DFT results

With B2GP-PLYP-D3(BJ)//ωB97X-D3(BJ), we obtain for the gas-phase dissociative electron attachment e⁻ + SiBr(NMe2) → SiBr + NMe2⁻ (remark: not checked against measurements) a thermochemical threshold energy at 0 K of 3.54 eV.
Calculations on the gas-phase reaction Zr(CH3)2Cp2 → Zr(CH2)Cp2 + CH4 with rev-vdW-DF2//PBE0-D3(BJ) (remark: not checked against measurements) yield a reaction enthalpy at 298 K of 137.4 kJ/mol.
With DD-r²SCAN, we obtain for the point defect Ga_Si in low quartz (silica) (net spin 1 μB at charge 0 and 0 μB at charge -1) a mass-weighted displacement ΔQ between the charge states (0/-1) of 2.77 amu^½ Å and a largest displacement of an atom between the charge states (0/-1) of 0.23 Å.
Calculations on (Sc + Ta)-doped rutile TiO2 (8-f.u. cell, Ti sites substituted with 1 Sc and 1 Ta) (lowest arrangement found, stress-free, space group Cm) with DD-PBE0 on r²SCAN+rVV10 geometries (remark: not checked against measurements; functionals give different space groups) yield a calculated band gap of 3.32 eV.
With HSE06-D3(BJ) on r²SCAN+rVV10 geometries, we obtain for a parallel bilayer of Bi2Se3 on InSe in AbbA AbCaB stacking (sites lettered from the bottom, anions in capitals, strained to a common lattice) (remark: not checked against measurements; sensitive to the layer spacing, which this method didn't relax) an energy relative to AbbA BcAbC stacking of 154.83 meV per unit cell.
With RPBE//PBE0-D3(BJ), we obtain for the gas-phase reaction Sc(Me-amd)3 → Sc(Me-amd)2(CH3) + CH3NCNCH3 (Me-amd: N,N'-dimethylacetamidinate) (remark: the same calculation in ωB97M-V missed its lab check on main-group barriers; a bond opens before this saddle, over an unknown barrier) an activation enthalpy at 298 K (one step) of 219.1 kJ/mol.
With r²SCAN+rVV10, we obtain for a free-standing ZrO2 slab (parent phase: tetragonal P42/nmc, orientation: (112), cation layers: 10) (indexed on a 3.6 × 3.6 × 5.2 Å cell, bare) (remark: not checked against measurements) a surface energy (mean of both faces) of 1.91 J/m2, an energy relative to the bulk monoclinic (P21/c) phase of 501.2 meV per cation, an energy of the crystal that it was cut from relative to the bulk monoclinic (P21/c) phase of 60.9 meV per cation and a magnitude of the difference between its faces' vacuum levels of 0.00 eV.
With rev-vdW-DF2, we obtain for the reaction CNH* → CN* + H* on Al/Ni-terminated NiAl(110) (remark: this method missed its lab check) an activation barrier from the adsorbed reactant of 0.93 eV.